When In3Li2 [P4/mmm] is calculated with r2SCAN meta-GGA, the magnetic moment is 0.00 μB/atom. When Y3Na13C2P2 [P4/mmm] is calculated with r2SCAN meta-GGA, the magnetic moment is 0.00 μB/atom. When K2BrCl5 [P21/m] is calculated with r2SCAN+rVV10, the magnetic moment is 0.00 μB/atom. We ran HSE06 hybrid DFT on LaBiO2Te [I4mm] and found that its magnetic moment is 0.00 μB/atom. We ran r2SCAN meta-GGA on SnPb2Sr [P4/mmm] and found that its magnetic moment is 0.00 μB/atom. When Tl2Pd [I4/mcm] is calculated with r2SCAN meta-GGA, the magnetic moment is 0.00 μB/atom. When HgAlS2 [P-1] is calculated with r2SCAN+rVV10, the magnetic moment is 0.00 μB/atom. When NiPdAs [P-62m] is calculated with r2SCAN meta-GGA, the magnetic moment is 0.00 μB/atom. When Os2TiZr [P4/mmm] is calculated with r2SCAN meta-GGA, the magnetic moment is 0.00 μB/atom. We ran r2SCAN+rVV10 on germane (GeH4) [I-43m] and found that its magnetic moment is 0.00 μB/atom. When SnAl4Ni5 [P4/mmm] is calculated with DFT (PBEsol), the magnetic moment is 0.00 μB/atom. We ran r2SCAN meta-GGA on MgY [Fd-3m] and found that its magnetic moment is 0.00 μB/atom. We ran r2SCAN+rVV10 on PtPdCl6 [P-1] and found that its magnetic moment is 0.00 μB/atom. When NbS2Cl2 [Cm] is calculated with r2SCAN+rVV10, the magnetic moment is 0.00 μB/atom. When magnesium azide (Mg(N3)2) [Pnnm] is calculated with r2SCAN meta-GGA, the magnetic moment is 0.00 μB/atom. We ran r2SCAN meta-GGA on K7SbS6 [R3] and found that its magnetic moment is 0.00 μB/atom. We ran r2SCAN meta-GGA on Pb2Tl2O3 [I213] and found that its magnetic moment is 0.00 μB/atom. When strontium oxide (SrO) [P63/mmc] is calculated with r2SCAN meta-GGA, the magnetic moment is 0.00 μB/atom. We ran DFT (PBE) on InMg2Li2 [R-3m] and found that its magnetic moment is 0.00 μB/atom. We ran r2SCAN+rVV10 on Au2NaK3P2 [P21/m] and found that its magnetic moment is 0.00 μB/atom. We ran optB86b-vdW on InScS2 [R-3m] and found that its magnetic moment is 0.00 μB/atom. We ran r2SCAN meta-GGA on ZnNiCaGe2 [I-4m2] and found that its magnetic moment is 0.00 μB/atom. When Bi2SrKO6 [I-42m] is calculated with DFT (PBEsol), the magnetic moment is 0.00 μB/atom. We ran optB86b-vdW on palladium thiophosphate (Pd3P2S8) [P-3m1] and found that its magnetic moment is 0.00 μB/atom.